| crystal | space group | system | functional | result |
|---|---|---|---|---|
| MnAl2Ge(001) surface | Cmcm | 7.9 Å film | PBEsol+DMFT | long-time d-shell moment in the paramagnet (maximum over sites) 0.732 μB; maximum equal-time d-shell moment 2.040 μB; quasiparticle mass renormalisation 1.952 |
| Sc2As | P-62m | (10-10) surface, 6.3 Å film | PBEsol | work function 3.51 eV |
| Li2TlCl3 | Immm | - | PBEsol | isotropic aggregate V_S 1.774 km s⁻¹; Debye temperature derived from elastic moduli 211.6 K |
| ordered CaNi2P0.5As1.5 | P-4m2 | sulfur substituting for phosphorus, 1 in 4 | PBEsol | substitution energy E_sub -0.02 eV |
| ordered Sn2SbTe2.5Se1.5 | P1 | - | r2SCAN | average distance d_avg from Te to the 4 nearest atoms 3.068 Å |
| AlB3N3As | Pm | - | MS-B86bl | D(E) averaged from about 0.4 eV below to about 0.4 eV above E_F 0.144 states/eV per atom |
| Nb6TaMo | Cmcm | - | r2SCAN | ρ_calc 9.814 g cm⁻³; ⟨d_NN⟩ 2.832 Å; lattice parameter a 6.578 Å; unit cell dimension b 13.10 Å; unit-cell edge length c 6.551 Å; average distance d_avg from Mo to the 8 nearest atoms 2.826 Å |
| SrHf3N4 | P63/mmc | neutral nitrogen vacancy (3-fold site), 48-atom cell | HSE06 | D(E) averaged from about 0.4 eV below to about 0.4 eV above E_F 0.228 states/eV per atom |
| Nb8RhCo2Sb4 | I-42m | - | HSE06 | D(E) averaged from about 0.4 eV below to about 0.4 eV above E_F 0.550 states/eV per atom |
| CrMo2CN2 | P-6m2 | (11-20) surface, 5.6 Å film | r²SCAN+rVV10 | work function 4.62 eV |
| Ca2LuSbO6(11-20) surface | R-3 | 8.6 Å film | optPBE-vdW | ionization energy 5.99 eV |
| Cs2WSBr5 | I4mm | phosphorus substituting for sulfur, 1 in 4 | HSE06 | D(E) averaged from about 0.4 eV below to about 0.4 eV above E_F 0.232 states/eV per atom |